{"formula": "m-ZrO2", "case": "complex formed by Ti replacing Zr and Ga replacing Zr (Ti_Zr–Ga_Zr), charge 0, spin 1/2, about C1 symmetry, nucleus: Zr with 7 O at 2.05 to 2.23 Å, 2.15 Å from the atom with the most spin", "xc": "DD-PBE0 on HSE06 geometries", "remark": "hardly checked against measurements for such a metal; a lower, rearranged state exists; the isotropic part lacks core polarization", "⁹¹Zr anisotropic hyperfine coupling constant b (A∥ = a + 2b) [MHz]": 0.23}